substitutional carbon on the oxygen site with additional hydrogen in the vicinity of the amorphous Al$_2$O$_3$/bixbyite In$_2$O$_3$(001) interface, 6.2 Å from interface 1, on the bixbyite In$_2$O$_3$ side / HISS (remark: one site in one model; shallow levels aren't counted; the passivant doesn't stay bonded at the defect; includes a wider rearrangement of the stack; its depth differs with its charge) / energetically favored charge state for a Fermi energy at the top of the bixbyite In$_2$O$_3$ valence band 7 e / energetically favoured charge state with the Fermi level at the CB edge of bixbyite-phase In$_2$O$_3$ -1 e